Computed values

| Formula | Symmetry | System | Theory | Result |
|---|---|---|---|---|
| tantalum tungsten nitride Ta₂WN₃ | P6̄m2 | - | PBEsol | resistivity times mean free path, ρλ (in the basal plane) 10.62 10⁻¹⁶ Ω m²; resistivity times mean free path, ρλ (along c) 16.06 10⁻¹⁶ Ω m²; Poisson's ratio (Hill average) 0.264; longitudinal speed of sound in a polycrystal 6.486 km/s; transverse speed of sound in a polycrystal 3.671 km/s; elastic Debye temperature 556.3 K |
| platinum (Pt) | - | -1.5% (001) biaxial strain | PBEsol | resistivity times mean free path, ρλ (in the basal plane) 3.420 10⁻¹⁶ Ω m²; resistivity times mean free path, ρλ (along c) 3.531 10⁻¹⁶ Ω m²; energy relative to the unstrained cell 4.759 meV/atom; mean in-plane stress, positive in tension -4.146 GPa |
| Hf2Pd | I4/mmm | +1% biaxial strain in the (001) plane, other dimensions held | PBEsol | resistivity times mean free path, ρλ (in the basal plane) 12.19 10⁻¹⁶ Ω m²; resistivity times mean free path, ρλ (along c) 12.60 10⁻¹⁶ Ω m²; energy relative to the unstrained cell 3.833 meV/atom; mean in-plane stress, positive in tension 3.256 GPa |
| titanium molybdenum nitride TiMoN₂ | P6̄m2 | in the unit cell of HfMoN₂ | PBEsol | resistivity times mean free path, ρλ (in the basal plane) 9.188 10⁻¹⁶ Ω m²; resistivity times mean free path, ρλ (along c) 12.39 10⁻¹⁶ Ω m² |